crystal; system; theory; remark; transition level above valence band of 4H-SiC (+2/+1) [eV]; transition level above valence band of 4H-SiC (+1/0) [eV]
C interstitial defect in the vicinity of the nitrided SiO2/4H-SiC{0001} polar-face interface; 5.9 Å into the 4H-SiC from interface 1, the Si face, (0001), of 4H-SiC against nitrided SiO2, bonded to 1 C + 2 Si at charge +2, bonded to 1 C + 3 Si at charge -2; r2SCAN; "one site in one model; the same calculation in HSE06 missed its lab check"; 0.60; 1.23